Simulation summary

Sb at the Σ9 (114)[1-10] symmetric tilt grain boundary in bcc Mo, substituting for Mo 1.3 Å from the boundary plane, one solute atom per 0.84 nm² by DFT (r2SCAN) (remark: this method missed its lab check) => segregation energy from a substitutional site in bulk Mo (negative if bound) -0.56 eV